## tungsten(IV) selenide (P6_3mc)
r2SCAN+SOC results
remark: The undoped crystal's own electrons and holes change the coefficient by 10 μV/K or more up to 10¹⁸ per cm³ at 900 K, and the second set's often at heavier doping and lower temperature too. Those values hang on the gap, and on giving electrons and holes the same relaxation time. r2SCAN usually makes a gap too narrow. HSE06 gives these bands a gap of 1.46 eV
undoped thermopower S at 600 K with relaxation time inversely proportional to the DOS: 471 μV/K
undoped thermopower S at 900 K with relaxation time inversely proportional to the DOS: 321 μV/K

## CoTbSi2 (Cmcm)
r2SCAN results
bulk resistivity at room temperature: 25.0 μΩ·cm